{"formula": "monoclinic Cu2HgSiTe2S2", "sg": "C2", "xc": "DFT (r2SCAN)", "bulk over shear modulus": 2.42, "longitudinal sound speed [km/s]": 4.05, "transverse sound speed [km/s]": 2.09, "mean sound speed [km/s]": 2.34, "Debye temperature [K]": 244, "minimum lattice thermal conductivity [W/(m K)]": 0.56}
{"formula": "CsTi2Cl7", "sg": "P21/m", "xc": "r²SCAN+U+rVV10", "bulk over shear modulus": 1.86, "longitudinal sound speed [km/s]": 3.16, "transverse sound speed [km/s]": 1.77, "mean sound speed [km/s]": 1.97, "Debye temperature [K]": 197, "minimum lattice thermal conductivity [W/(m K)]": 0.42}
{"formula": "orthorhombic CaMg14FeO16", "sg": "Pmmm", "xc": "r²SCAN+U", "bulk over shear modulus": 1.33, "longitudinal sound speed [km/s]": 9.35, "transverse sound speed [km/s]": 5.73, "mean sound speed [km/s]": 6.32, "Debye temperature [K]": 883, "minimum lattice thermal conductivity [W/(m K)]": 2.5}
{"formula": "orthorhombic Ti4Mo3Zn", "sg": "Pmmm", "xc": "DFT (r2SCAN)", "remark": "metallic, and in good metals electrons carry most of the heat", "bulk over shear modulus": 3.66, "longitudinal sound speed [km/s]": 5.50, "transverse sound speed [km/s]": 2.46, "mean sound speed [km/s]": 2.78, "Debye temperature [K]": 331, "minimum lattice thermal conductivity [W/(m K)]": 0.93}
{"formula": "trigonal LaZnAlGe2", "sg": "P3m1", "xc": "DFT (r2SCAN)", "remark": "metallic, and in good metals electrons carry most of the heat", "bulk over shear modulus": 2.04, "longitudinal sound speed [km/s]": 4.65, "transverse sound speed [km/s]": 2.53, "mean sound speed [km/s]": 2.83, "Debye temperature [K]": 299, "minimum lattice thermal conductivity [W/(m K)]": 0.68}
{"formula": "monoclinic Ti3O3N2", "sg": "Cm", "xc": "DFT (r2SCAN)", "bulk over shear modulus": 2.20, "longitudinal sound speed [km/s]": 8.93, "transverse sound speed [km/s]": 4.75, "mean sound speed [km/s]": 5.30, "Debye temperature [K]": 700, "minimum lattice thermal conductivity [W/(m K)]": 2.0}
{"formula": "MnZnAl2", "sg": "I-4m2", "xc": "DFT (r2SCAN)", "remark": "metallic, and in good metals electrons carry most of the heat", "bulk over shear modulus": 1.28, "longitudinal sound speed [km/s]": 6.21, "transverse sound speed [km/s]": 3.84, "mean sound speed [km/s]": 4.24, "Debye temperature [K]": 523, "minimum lattice thermal conductivity [W/(m K)]": 1.3}
{"formula": "Y3Ti2Al9", "sg": "Immm", "xc": "DFT (r2SCAN)", "remark": "metallic, and in good metals electrons carry most of the heat", "bulk over shear modulus": 1.44, "longitudinal sound speed [km/s]": 6.78, "transverse sound speed [km/s]": 4.07, "mean sound speed [km/s]": 4.51, "Debye temperature [K]": 497, "minimum lattice thermal conductivity [W/(m K)]": 1.1}